hybrid DFT (HSE06) run on interstitial B near the interface of SiO2 on Si3N4, 1.1 Å into the amorphous Si3N4 from interface 2, bonded to 1 N + 2 O at charge +3, bonded to 1 N + 1 O + 1 Si at charge -1 (remark: one site in one model; a metastable level; includes a wider rearrangement of the stack; this method missed its lab check; includes rebonding) finished: energy of the vertical +1 → 0 charge transition level measured from the valence band edge of amorphous Si3N4 = 4.02 eV, E(q = 0, geometry of q = +1) − E(q = 0, relaxed geometry) = 1.16 eV, energy of the vertical 0 → +1 charge transition level measured from the valence band edge of amorphous Si3N4 = 1.19 eV, E(q = +1, geometry of q = 0) − E(q = +1, relaxed geometry) = 1.68 eV, mass-weighted distortion ΔQ (+1/0) = 10.8 amu^½ Å